{"compound": "HgPNI2", "space_group": "Amm2, #38", "system": "external pressure of 3 GPa", "method": "rev-vdW-DF2", "maximum first-shell bond length around iodine [Å]": 3.010, "volume change [%]": -15.69}
{"compound": "Y2Se2HI", "space_group": "Pmm2", "system": "-1.5% biaxial strain in the (010) plane", "method": "DFT (PBEsol)", "maximum first-shell bond length around iodine [Å]": 2.962, "(010) out-of-plane strain [%]": 0.438}
{"compound": "ZrTiN2I2", "space_group": "Pmm2", "system": "-2.4% uniaxial strain along [100]", "method": "PBE+D3(BJ)", "maximum first-shell bond length around iodine [Å]": 3.180, "mean transverse normal strain [%]": 0.599}